According to r2SCAN-L, a neutral Zr vacancy in MgZr2Pd9 in P4/mmm (24-atom cell, from the pure elements) (remark: doubtful: it includes the strain energy of another functional's geometry) has a formation energy of 4.62 eV. At the MACE-MPA-0 (machine-learned potential) level, a neutral La vacancy in Li2LaBiSe4 in P2/m (32-atom cell, from the pure elements) shows a formation energy of 6.79 eV. According to LDA, a neutral He interstitial in Nb2AlSb3 in P-4m2 (24-atom cell, from the pure elements) (remark: doubtful: it includes the strain energy of another functional's geometry) has a formation energy of 2.20 eV. According to r²SCAN, a neutral O interstitial in Ga5P4Sb in I-4 (30-atom cell, from the pure elements) has a formation energy of -1.51 eV. At the r2SCAN+rVV10 level, the neutral Al_{Si} defect in Co2Al3Si in Fd-3m, no. 227 (24-atom cell, from the pure elements) shows a formation energy of 0.19 eV. According to BLYP+D3, the neutral Te_{i} defect in Cd3ZnSe2Te2 in Pmm2, no. 25 (32-atom cell, from the pure elements) (remark: doubtful: it includes the strain energy of another functional's geometry) has a formation energy of 1.80 eV. At the optPBE-vdW level, the neutral S_{P} defect in Y6SnP2S3 in P-1, no. 2 (36-atom cell, from the pure elements) (remark: doubtful: it includes the strain energy of another functional's geometry) shows a formation energy of -0.80 eV. At the r²SCAN level, the neutral Se_{S} defect in AlPSSe3 in P1, no. 1 (36-atom cell, from the pure elements) shows a formation energy of 0.33 eV. According to OFR2, the neutral V_{Ni} defect (4-fold site) in PdNi5Se8 in I-4m2, no. 119 (28-atom cell, from the pure elements) (remark: doubtful: it includes the strain energy of another functional's geometry) has a formation energy of 0.65 eV. According to r²SCAN, the neutral V_{Y} defect (9-fold site) in Y2I3 in C2/m, no. 12 (30-atom cell, I-rich) (remark: doubtful: it includes the strain energy of another functional's geometry) has a formation energy of -1.92 eV. According to AM05, the neutral H_{i} defect in Mg9InSn2 in P4/mmm, no. 123 (24-atom cell, from the pure elements) (remark: doubtful: it includes the strain energy of another functional's geometry) has a formation energy of 0.08 eV. According to r2SCAN+SOC, the neutral Mo_{Al} defect (site 4 of 4) in NbMoAg2Al4 in Pmm2, no. 25 (32-atom cell, from the pure elements) (remark: doubtful: it includes the strain energy of another functional's geometry) has a formation energy of 0.42 eV. According to HSE06, the neutral Y_{Sc} defect (site 1 of 4) in YSc4AlN6 in Pm, no. 6 (24-atom cell, from the pure elements) (remark: doubtful: it includes the strain energy of another functional's geometry) has a formation energy of 1.26 eV. According to PBEsol, the neutral v_{O} defect (site 5 of 5) in V2O5 in Cc, no. 9 (28-atom cell, V-rich) has a formation energy of -1.29 eV. According to PBEsol, the neutral Au_{Y} defect in YAuIn in P31m, no. 157 (27-atom cell, from the pure elements) has a formation energy of 2.49 eV. At the r²SCAN level, the neutral V_{La} defect in La2NbIr4Ge3 in P-4m2, no. 115 (30-atom cell, from the pure elements) shows a formation energy of 4.46 eV.